Calculated properties

Formula, Symmetry, System, Functional, DFT-RPBE NH3 dissociation barrier starting from the gas-phase molecule [eV], Dissociation barrier of adsorbed NH3 (RPBE) [eV], ETS for NH3 dissociation in RPBE [eV], non-dissociative NH3 adsorption energy with the RPBE functional [eV], RPBE dissociative adsorption energy of NH3 (adjacent fragments) [eV]
alpha-MoSi2, -, (001) surface plane, RPBE, 0.14, 0.59, 0.14, -0.45, -1.01
C15 NaAu2, -, (111) surface plane, RPBE, 1.12, 1.54, 1.12, -0.42, 0.35
thorium zirconium antimonide ThZrSb, I4/mmm, (001) surface plane, RPBE, 0.46, 0.90, 0.46, -0.44, -1.30
barium germanide Ba2Ge, Pnma, (001) surface plane, RPBE, 0.36, 0.77, 0.36, -0.41, -0.83